{"compound": "lanthanum copper oxytelluride (LaCuOTe)", "space_group": "P4/nmm", "system": "neutral tellurium-site vacancy, periodic cell with 32 atoms", "method": "r2SCAN", "mean outward shift of the defect site's first shell of neighbours [Å]": -0.438, "largest shift of a host atom [Å]": 0.439}
{"compound": "Sn2Pt2S5Se3", "space_group": "Pm", "system": "neutral Se vacancy (site 2 of 3), 24-atom cell", "method": "r2SCAN+D3(BJ)", "mean outward shift of the defect site's first shell of neighbours [Å]": 0.063, "largest shift of a host atom [Å]": 0.147}